Computed values

compound; system; functional; remark; XPS chemical shift of Zr 3d5/2 from the substrate component [eV]; Zr 3d5/2 initial-state shift vs. the substrate line [eV]; final-state component of the Zr 3d5/2 CLS (referenced to the substrate line) [eV]
ZrO₂(-111) (monoclinic, clean surface); "surface Zr atom (bonded to 6 O, and to F of the adsorbate; 1.4 Å below the adsorbate-free surface's top heavy atom; one of 2 alike) beside intact adsorbed SiF4, θ = 0.75 nm⁻²"; r²SCAN ΔSCF on r²SCAN+rVV10 geometries; "its lab check passed, but had no case like this; at best metastable, as a reacted form is lower; less sure for a transition metal in a compound"; 0.18; 0.08; 0.10